Calculated properties

ordered Hg0.75Cd0.25Se (Pmn21), hole carriers by r2SCAN + SOC (remark: The undoped crystal's own electrons and holes change the coefficient by 10 μV/K or more up to 10¹⁹ per cm³ at 300 K, up to 10²⁰ at 600 K and up to 10²⁰ at 900 K, and the second set's often at heavier doping and lower temperature too. Those values, of which some even have their sign reversed, hang on the gap, and on giving electrons and holes the same relaxation time. r2SCAN can close a real gap. HSE06 gives these bands a gap of 0.21 eV) => thermopower at 600 K for a doping level of 1e+18 cm⁻³ -71 μV/K, thermopower at 600 K for a doping level of 1e+19 cm⁻³ -10 μV/K, thermopower at 600 K for a doping level of 1e+20 cm⁻³ 185 μV/K, thermopower at 600 K for a doping level of 1e+21 cm⁻³ 85 μV/K
Ni4Zr3Ge4 (Immm), n-type carriers by r2SCAN + SOC (remark: The undoped crystal's own electrons and holes change the coefficient by 10 μV/K or more up to 10²¹ per cm³ at 300 K, up to 10²¹ at 600 K and up to 10²¹ at 900 K, and the second set's often at heavier doping and lower temperature too. Those values, of which some even have their sign reversed, hang on the overlap, and on giving electrons and holes the same relaxation time. HSE06 gives these bands no gap) => thermopower at 600 K for a doping level of 1e+18 cm⁻³ 16 μV/K, thermopower at 600 K for a doping level of 1e+19 cm⁻³ 16 μV/K, thermopower at 600 K for a doping level of 1e+20 cm⁻³ 15 μV/K, thermopower at 600 K for a doping level of 1e+21 cm⁻³ 1 μV/K
phase III KNO3, n-type carriers by r2SCAN + SOC => thermopower at 600 K for a doping level of 1e+18 cm⁻³ -730 μV/K, thermopower at 600 K for a doping level of 1e+19 cm⁻³ -532 μV/K, thermopower at 600 K for a doping level of 1e+20 cm⁻³ -335 μV/K, thermopower at 600 K for a doping level of 1e+21 cm⁻³ -151 μV/K
ordered Cs0.25K0.25Na0.5Li3SiO4 (I4/m), n-type carriers by r2SCAN + SOC => thermopower at 600 K for a doping level of 1e+18 cm⁻³ -505 μV/K, thermopower at 600 K for a doping level of 1e+19 cm⁻³ -309 μV/K, thermopower at 600 K for a doping level of 1e+20 cm⁻³ -132 μV/K
Mg3Ta6O11 (P-3m1), electrons by r2SCAN + SOC (remark: The undoped crystal's own electrons and holes change the coefficient by 10 μV/K or more up to 10¹⁹ per cm³ at 600 K and up to 10²⁰ at 900 K, and the second set's often at heavier doping and lower temperature too. Those values hang on the gap, and on giving electrons and holes the same relaxation time. r2SCAN usually makes a gap too narrow. HSE06 gives these bands a gap of 1.17 eV) => thermopower at 600 K for a doping level of 1e+18 cm⁻³ -217 μV/K, thermopower at 600 K for a doping level of 1e+19 cm⁻³ -472 μV/K, thermopower at 600 K for a doping level of 1e+20 cm⁻³ -314 μV/K, thermopower at 600 K for a doping level of 1e+21 cm⁻³ -120 μV/K
YBi(PO4)2 (I-4m2), electrons by r2SCAN + SOC => thermopower at 600 K for a doping level of 1e+18 cm⁻³ -722 μV/K, thermopower at 600 K for a doping level of 1e+19 cm⁻³ -524 μV/K, thermopower at 600 K for a doping level of 1e+20 cm⁻³ -329 μV/K, thermopower at 600 K for a doping level of 1e+21 cm⁻³ -154 μV/K
MgInGaSe4 (I-4), electrons by HSE06 + SOC => thermopower at 600 K for a doping level of 1e+18 cm⁻³ -384 μV/K, thermopower at 600 K for a doping level of 1e+19 cm⁻³ -196 μV/K, thermopower at 600 K for a doping level of 1e+20 cm⁻³ -64 μV/K
InMo3Se3 (P63/m), electrons by HSE06 + SOC => thermopower at 600 K for a doping level of 1e+18 cm⁻³ 2 μV/K, thermopower at 600 K for a doping level of 1e+19 cm⁻³ 1 μV/K, thermopower at 600 K for a doping level of 1e+20 cm⁻³ -6 μV/K, thermopower at 600 K for a doping level of 1e+21 cm⁻³ -23 μV/K
monoclinic TaRbO3 (C2/m), n-type carriers by r2SCAN + SOC (remark: The electrons are so heavy that they may hop rather than move in bands, which the calculation assumes) => thermopower at 600 K for a doping level of 1e+18 cm⁻³ -706 μV/K, thermopower at 600 K for a doping level of 1e+19 cm⁻³ -507 μV/K, thermopower at 600 K for a doping level of 1e+20 cm⁻³ -308 μV/K, thermopower at 600 K for a doping level of 1e+21 cm⁻³ -101 μV/K
CaNa2P2O7 (P-1), n-type carriers by HSE06 + SOC => thermopower at 600 K for a doping level of 1e+18 cm⁻³ -502 μV/K, thermopower at 600 K for a doping level of 1e+19 cm⁻³ -306 μV/K, thermopower at 600 K for a doping level of 1e+20 cm⁻³ -130 μV/K
(NH4)2SrFe(CN)6·2H2O (C2/c), hole carriers by r2SCAN + SOC (remark: The holes are so heavy that they may hop rather than move in bands, which the calculation assumes) => thermopower at 600 K for a doping level of 1e+18 cm⁻³ 799 μV/K, thermopower at 600 K for a doping level of 1e+19 cm⁻³ 600 μV/K, thermopower at 600 K for a doping level of 1e+20 cm⁻³ 402 μV/K, thermopower at 600 K for a doping level of 1e+21 cm⁻³ 206 μV/K
α-Al2O3, hole carriers by r2SCAN + SOC => thermopower at 600 K for a doping level of 1e+18 cm⁻³ 843 μV/K, thermopower at 600 K for a doping level of 1e+19 cm⁻³ 645 μV/K, thermopower at 600 K for a doping level of 1e+20 cm⁻³ 447 μV/K, thermopower at 600 K for a doping level of 1e+21 cm⁻³ 252 μV/K
Zn2Sn2Sb3P (C2), electrons by HSE06 + SOC => thermopower at 600 K for a doping level of 1e+18 cm⁻³ -442 μV/K, thermopower at 600 K for a doping level of 1e+19 cm⁻³ -256 μV/K, thermopower at 600 K for a doping level of 1e+20 cm⁻³ -122 μV/K, thermopower at 600 K for a doping level of 1e+21 cm⁻³ -66 μV/K
ordered CuIn0.5Ga0.5S2 (I-4), n-type carriers by HSE06 + SOC => thermopower at 600 K for a doping level of 1e+18 cm⁻³ -366 μV/K, thermopower at 600 K for a doping level of 1e+19 cm⁻³ -181 μV/K, thermopower at 600 K for a doping level of 1e+20 cm⁻³ -58 μV/K
InY3O6 (Cmc21), n-type carriers by HSE06 + SOC => thermopower at 600 K for a doping level of 1e+18 cm⁻³ -491 μV/K, thermopower at 600 K for a doping level of 1e+19 cm⁻³ -296 μV/K, thermopower at 600 K for a doping level of 1e+20 cm⁻³ -123 μV/K
2H-NbLiS2, n-type carriers by r2SCAN + SOC (remark: The undoped crystal's own electrons and holes change the coefficient by 10 μV/K or more up to 10¹⁹ per cm³ at 900 K, and the second set's often at heavier doping and lower temperature too. Those values hang on the gap, and on giving electrons and holes the same relaxation time. r2SCAN usually makes a gap too narrow. HSE06 gives these bands a gap of 1.13 eV) => thermopower at 600 K for a doping level of 1e+18 cm⁻³ -681 μV/K, thermopower at 600 K for a doping level of 1e+19 cm⁻³ -485 μV/K, thermopower at 600 K for a doping level of 1e+20 cm⁻³ -291 μV/K, thermopower at 600 K for a doping level of 1e+21 cm⁻³ -122 μV/K
CaCuN (P42/mmc), electrons by HSE06 + SOC => thermopower at 600 K for a doping level of 1e+18 cm⁻³ -623 μV/K, thermopower at 600 K for a doping level of 1e+19 cm⁻³ -425 μV/K, thermopower at 600 K for a doping level of 1e+20 cm⁻³ -230 μV/K, thermopower at 600 K for a doping level of 1e+21 cm⁻³ -60 μV/K
Sn2SeS (Pmn21), holes by r2SCAN + SOC (remark: The undoped crystal's own electrons and holes change the coefficient by 10 μV/K or more up to 10¹⁸ per cm³ at 900 K, and the second set's often at heavier doping and lower temperature too. Those values hang on the gap, and on giving electrons and holes the same relaxation time. r2SCAN usually makes a gap too narrow. HSE06 gives these bands a gap of 1.01 eV) => thermopower at 600 K for a doping level of 1e+18 cm⁻³ 572 μV/K, thermopower at 600 K for a doping level of 1e+19 cm⁻³ 374 μV/K, thermopower at 600 K for a doping level of 1e+20 cm⁻³ 183 μV/K, thermopower at 600 K for a doping level of 1e+21 cm⁻³ 56 μV/K
PdTl2Se2 (Pbam), n-type carriers by r2SCAN + SOC (remark: The undoped crystal's own electrons and holes change the coefficient by 10 μV/K or more up to 10²⁰ per cm³ at 300 K, up to 10²¹ at 600 K and up to 10²¹ at 900 K, and the second set's often at heavier doping and lower temperature too. Those values hang on the overlap, and on giving electrons and holes the same relaxation time. r2SCAN can close a real gap. HSE06 gives these bands a gap of 0.11 eV) => thermopower at 600 K for a doping level of 1e+18 cm⁻³ -61 μV/K, thermopower at 600 K for a doping level of 1e+19 cm⁻³ -63 μV/K, thermopower at 600 K for a doping level of 1e+20 cm⁻³ -82 μV/K, thermopower at 600 K for a doping level of 1e+21 cm⁻³ -91 μV/K
Hf3Sr4O10 (I4/mmm), hole carriers by HSE06 + SOC => thermopower at 600 K for a doping level of 1e+18 cm⁻³ 766 μV/K, thermopower at 600 K for a doping level of 1e+19 cm⁻³ 568 μV/K, thermopower at 600 K for a doping level of 1e+20 cm⁻³ 373 μV/K, thermopower at 600 K for a doping level of 1e+21 cm⁻³ 195 μV/K
AgInO5Se (C2/c), n-type carriers by HSE06 + SOC => thermopower at 600 K for a doping level of 1e+18 cm⁻³ -448 μV/K, thermopower at 600 K for a doping level of 1e+19 cm⁻³ -254 μV/K, thermopower at 600 K for a doping level of 1e+20 cm⁻³ -94 μV/K
ZrAsO4F (C2/m), hole carriers by HSE06 + SOC (remark: The holes are so heavy that they may hop rather than move in bands, which the calculation assumes) => thermopower at 600 K for a doping level of 1e+18 cm⁻³ 833 μV/K, thermopower at 600 K for a doping level of 1e+19 cm⁻³ 635 μV/K, thermopower at 600 K for a doping level of 1e+20 cm⁻³ 436 μV/K, thermopower at 600 K for a doping level of 1e+21 cm⁻³ 238 μV/K
KCa4B3O9 (Ama2), hole carriers by r2SCAN + SOC => thermopower at 600 K for a doping level of 1e+18 cm⁻³ 740 μV/K, thermopower at 600 K for a doping level of 1e+19 cm⁻³ 542 μV/K, thermopower at 600 K for a doping level of 1e+20 cm⁻³ 344 μV/K, thermopower at 600 K for a doping level of 1e+21 cm⁻³ 144 μV/K
NbAlO4 (P2/c), hole carriers by HSE06 + SOC => thermopower at 600 K for a doping level of 1e+18 cm⁻³ 792 μV/K, thermopower at 600 K for a doping level of 1e+19 cm⁻³ 593 μV/K, thermopower at 600 K for a doping level of 1e+20 cm⁻³ 396 μV/K, thermopower at 600 K for a doping level of 1e+21 cm⁻³ 208 μV/K